Computed values

SnGe₃SSe₃ (No. 6), point defect Ga_Ge (next to 1 S and 2 Se), 1 in every 12 substituted
functional: rev-vdW-DF2
remark: doubtful: it includes the strain energy of another functional's geometry
substitution energy: 0.32 eV

alpha-Si₃N₄, point defect Al_Si (site 2 of 2), 1 in every 12 substituted
functional: PBEsol+D3(BJ)
remark: doubtful: it includes the strain energy of another functional's geometry
substitution energy: 1.77 eV

PtSnS₂Se₂ (No. 156), point defect Bi_Se (site 1 of 4), 1 in every 12 substituted
functional: PBE+D3(BJ)
substitution energy: 0.82 eV

Al₆WTi (No. 12), point defect Ga_Al (next to 8 Al, 2 Ti and 2 W), 1 in every 18 substituted
functional: AM05
remark: doubtful: it includes the strain energy of another functional's geometry
substitution energy: -0.01 eV

AlInScN₃ (No. 164), point defect O_N (next to 6 In), 1 in every 24 substituted
functional: DFT (r2SCAN)
substitution energy: -2.33 eV

3C-SiC (F-43m), Ga substituting for Si, 1 in 27
functional: r2SCAN+D3(BJ)-ATM
substitution energy: 2.73 eV

Ag2Ga2TeSe3 (Fmm2), Zn substituting for Ga, 1 in 8
functional: PBE+D3(BJ)
remark: doubtful: it includes the strain energy of another functional's geometry
substitution energy: 0.15 eV

sinoite (Si₂N₂O), point defect Ga_Si, 1 in every 12 substituted
functional: DFT (PBEsol)
substitution energy: 4.21 eV

GaScYN₃ (No. 156), point defect Si_Ga, 1 in every 4 substituted
functional: DFT (PBE)
remark: doubtful: it includes the strain energy of another functional's geometry
substitution energy: -0.04 eV

Ta4W2CN5 (Pm), O substituting for N (site 5 of 5), 1 in 10
functional: DFT (PBEsol)
substitution energy: -0.64 eV

BiRuO3 (R3c), Mg substituting for Bi, 1 in 6
functional: PET-OMAD-S (machine-learned potential)
substitution energy: -2.59 eV

omeiite (OsAs₂) (No. 58), point defect Sb_As, 1 in every 16 substituted
functional: PET-OMat-S+D3(BJ) (machine-learned potential)
substitution energy: 0.50 eV

Al₂CS (No. 156), point defect Si_Al (4-fold site), 1 in every 18 substituted
functional: SCAN
remark: doubtful: it includes the strain energy of another functional's geometry
substitution energy: 2.87 eV

TiSi₂O₆ (No. 5), point defect N_O (site 3 of 3), 1 in every 24 substituted
functional: DFT (r2SCAN)
remark: doubtful: it includes the strain energy of another functional's geometry
substitution energy: 5.37 eV

MoNbS₄ (No. 187), point defect N_S (next to 3 Nb), 1 in every 16 substituted
functional: PBE+D3(BJ)
substitution energy: 1.49 eV

Al₄W (No. 87), vanadium-on-tungsten substitution, 1 in every 5 substituted
functional: DFT (PBE)
substitution energy: -0.18 eV